Computed values

crystal, symmetry, functional, result
Cr1 Ni5 Sb1, No. 123, r2SCAN + spin-orbit coupling, "orbital moments (spins along c, Cr) 0.014 μB; orbital moments (spins along [110], Cr) 0.012 μB"
Ni5RuRh4, C2/m, r2SCAN + spin-orbit coupling, "orbital moments (spins along [0.04 0 1], Ru) 0.037 μB; orbital moments (spins along [1 0 0.30], Ru) 0.037 μB"
Mn1 V2, No. 139, r2SCAN + spin-orbit coupling, "orbital moments (spins along c, Mn) 0.007 μB; orbital moments (spins along a, Mn) 0.007 μB"
C2 Mn1 O6, No. 148, r2SCAN + spin-orbit coupling, "orbital moments (spins along c, Mn) -0.013 μB; orbital moments (spins along a, Mn) -0.014 μB"
Co2 Pt3 Ti4, No. 164, r2SCAN + spin-orbit coupling, "orbital moments (spins along [−0.04 −0.09 1], Co) 0.044 μB; orbital moments (spins along [0.50 1 0.02], Co) 0.043 μB"
Mn1 Pd3 Pt4, No. 12, r2SCAN + spin-orbit coupling, "orbital moments (spins along [0.53 −0.08 1], Mn) 0.028 μB; orbital moments (spins along [0.03 1 −0.20], Mn) 0.039 μB"
Al1 Pd5 V1, No. 123, r2SCAN + spin-orbit coupling, "orbital moments (spins along c, V) 0.011 μB; orbital moments (spins along a, V) 0.012 μB"
Fe2 Hf1 Sc1, No. 225, r2SCAN + spin-orbit coupling, "orbital moments (spins along a, Fe) 0.049 μB"
Fe1 Mg1 Rh2, No. 123, r2SCAN + spin-orbit coupling, "orbital moments (spins along c, Fe) 0.061 μB; orbital moments (spins along c, Rh) 0.037 μB; orbital moments (spins along a, Fe) 0.059 μB; orbital moments (spins along a, Rh) 0.042 μB"
Fe8 Nb3 Rh1, No. 156, r2SCAN + spin-orbit coupling, "orbital moments (spins along c, Rh) 0.078 μB"
Ca2 Co1 Si1, No. 160, r2SCAN + spin-orbit coupling, "orbital moments (spins along b, Co) 0.060 μB; orbital moments (spins along [0.74 0.37 1], Co) 0.049 μB"
Hf2 Mn9 Ta1, No. 166, r2SCAN + spin-orbit coupling, "orbital moments (spins along [0.50 1 −0.03], Hf) -0.026 μB; orbital moments (spins along a, Hf) -0.023 μB"
MnPd14Sn, P4/mmm, r2SCAN + spin-orbit coupling, "orbital moments (spins along c, Mn) 0.014 μB; orbital moments (spins along [110], Mn) 0.015 μB"
CrCo5Ga4, P4/mmm, r2SCAN + spin-orbit coupling, "orbital moments (spins along c, Cr) -0.006 μB; orbital moments (spins along a, Cr) -0.001 μB"
Ca2FeRuB2, P-4m2, r2SCAN + spin-orbit coupling, "orbital moments (spins along c, Fe) 0.041 μB; orbital moments (spins along c, Ru) 0.013 μB"
Fe2Pt8Ag, C2/m, r2SCAN + spin-orbit coupling, "orbital moments (spins along b, Fe) 0.063 μB; orbital moments (spins along b, Ag) -0.007 μB; orbital moments (spins along [−0.04 0 1], Fe) 0.071 μB; orbital moments (spins along [−0.04 0 1], Ag) -0.004 μB"
La4 Mn3 Ru1 Si4, No. 115, r2SCAN + spin-orbit coupling, "orbital moments (spins along c, Ru) 0.028 μB; orbital moments (spins along a, Ru) 0.008 μB"
Al1 Mn2 Pt9, No. 123, r2SCAN + spin-orbit coupling, "orbital moments (spins along c, Mn) 0.022 μB; orbital moments (spins along a, Mn) 0.025 μB"
Ga1 Mn1 Ru1 Ta1, No. 216, r2SCAN + spin-orbit coupling, "orbital moments (spins along c, Mn) 0.013 μB; orbital moments (spins along a, Mn) 0.012 μB; orbital moments (spins along a, Ru) -0.004 μB"
Fe1 Ir12 Mn3, No. 123, r2SCAN + spin-orbit coupling, "orbital moments (spins along c, Fe) 0.102 μB; orbital moments (spins along [110], Fe) 0.103 μB"
Ga4 Mn1 Rh5, No. 123, r2SCAN + spin-orbit coupling, "orbital moments (spins along c, Mn) 0.018 μB; orbital moments (spins along a, Mn) 0.018 μB"
Fe1 Ni3 Pd4, No. 12, r2SCAN + spin-orbit coupling, "orbital moments (spins along [1 0 0.92], Fe) 0.057 μB; orbital moments (spins along b, Fe) 0.057 μB"
As2 Fe1 Zr1, No. 129, r2SCAN + spin-orbit coupling, "orbital moments (spins along c, Zr) -0.007 μB; orbital moments (spins along c, Fe) 0.065 μB; orbital moments (spins along a, Zr) -0.008 μB; orbital moments (spins along a, Fe) 0.073 μB"
Co1 Fe1 P1, No. 189, r2SCAN + spin-orbit coupling, "orbital moments (spins along c, Fe) 0.039 μB; orbital moments (spins along a, Fe) 0.041 μB"